With SevenNet-0 (machine-learned potential), we obtain for the (001) surface of MnP-type NiSi (Pnma) (8.5 Å film) a specific surface energy of 1.45 J m⁻².
Calculations on the ordered TaAs0.5P0.5(11-20) surface (No. 187) (6.6 Å thick) with PET-MAD-S 1.6 (machine-learned potential) yield a specific surface energy of 2.31 J m⁻².
Calculations on the Ge2SbAuTe5(11-20) surface (No. 156) (6.4 Å thick) with DFT-PBEsol yield a specific surface energy of 0.39 J m⁻².
With PET-OMat-S (machine-learned potential), we obtain for the (010) surface of CdMnZnTe3 (Imm2) (8.8 Å film) a specific surface energy of 0.24 J m⁻².